Computed values

fluorosilicate glass (SiOF) with 7% F (modelled as Si36F8O68), one H2 molecule, at one cell's bottleneck, in a ring of 8 Si and 8 O atoms, centred 2.4 Å from the nearest atom of the undisturbed glass, closest contact H to O 2.51 Å by r2SCAN on r2SCAN+rVV10 geometries (remark: not checked against measurements; the glass is a bond-switching model) => permeation barrier (highest point on the lowest-barrier path through the glass, relative to the free gas) 0.20 eV, Ea for diffusion (highest transition state on the easiest route through the glass vs. the most stable site) 0.23 eV